Calculated properties

[GGA-PBEsol] PtF3 [R-3c]: volume = 13.9 Å³ per atom
[r²SCAN] Pb4SnS3TeSe [Imm2] (remark: doubtful: the cells may differ in a second way, such as a distortion that only some of them made, so their differences needn't come from the stated change): volume = 28.7 Å³ per atom
[HSE06+D3(BJ)] GaBr2Cl [P1]: calculated bandgap = 4.14 eV
[HSE] Hf2TaNbGe2 [P-4m2]: average DOS within approximately ±0.2 eV of the Fermi level = 0.274 states/eV per atom, Hill-averaged shear modulus GH = 78.81 GPa, E_VRH = 204.4 GPa, elastic tensor component C11 = 225.5 GPa, elastic tensor component C12 = 189.2 GPa, elastic tensor component C13 = 83.63 GPa
[GGA-PBEsol] Zr2O [P-3m1]: volume = 15.7 Å³ per atom
[r2SCAN+SOC] TaCrC [P3m1], -0.75% biaxial strain in the (11-20) plane: calculated bandgap = 0.00 eV
[rMS-RPBEl] HfPt4Se9Te [P3m1], +2.4% biaxial strain in the (0001) plane: calculated bandgap = 0.00 eV
[HSE] PdNiGe2 [Pmc2_1]: calculated bandgap = 0.00 eV
[r²SCAN] KAgTe [P-62m]: mass per unit volume = 5.360 g/cm3, average distance from each atom to its closest neighbor = 3.126 Å, unit cell dimension a = 7.531 Å, cell parameter along the c axis = 5.195 Å, average distance from Ag to its 12 nearest neighbors = 3.416 Å
[GGA-PBEsol] Fe2Pt2Al [C2/m]: average DOS within approximately ±0.2 eV of the Fermi level = 0.727 states/eV per atom, spin polarization around the Fermi energy = -44.57 %, Hill-averaged shear modulus GH = 63.28 GPa, E_VRH = 172.1 GPa, largest single-site spin moment (m_max) = 2.644 μ_B, Poisson's ratio from the Hill-averaged bulk and shear moduli = 0.360
[PET-OMAD-S (machine-learned potential)] Be2Si2N3Sb [C2]: Hill-averaged shear modulus GH = 53.76 GPa, E_VRH = 134.2 GPa, Poisson's ratio from the Hill-averaged bulk and shear moduli = 0.248, longitudinal sound velocity vl (polycrystalline) = 6.646 km s⁻¹, transverse acoustic velocity vT in polycrystalline form = 3.849 km s⁻¹, Debye temperature from elastic constants = 532.6 K
[mTASK] In2Al2PAs3 [Cm]: calculated smallest direct gap = 1.960 eV
[GGA-PBEsol] RbSrIrH6 [F-43m]: Poisson's ratio from the Hill-averaged bulk and shear moduli = 0.308, longitudinal sound velocity vl (polycrystalline) = 3.311 km s⁻¹, transverse acoustic velocity vT in polycrystalline form = 1.743 km s⁻¹, Debye temperature from elastic constants = 244.1 K
[HISS+SOC] AgCuSc2Se4 [I-42m], +1.5% uniaxial strain along [001]: calculated bandgap = 2.64 eV
[LDA] Al3InAs4 [P-43m]: volume = 23.5 Å³ per atom
[r2SCAN+D3(BJ)] KLaSn2O6 [C2/m]: average electronic part of the relative permittivity = 3.182, polarization-averaged long-wavelength refractive index = 1.784